DFT results

formula	space group	system	functional	result
ZnHg2Be2S5	I-4m2	-	HSE06 hybrid DFT	calculated band gap 2.08 eV
CdB	R-3m	at the lattice parameters of MgB	DFT (PBEsol)	resistivity times mean free path, ρλ (in the basal plane) 8.416 10⁻¹⁶ Ω m²; resistivity times mean free path, ρλ (along c) 11.11 10⁻¹⁶ Ω m²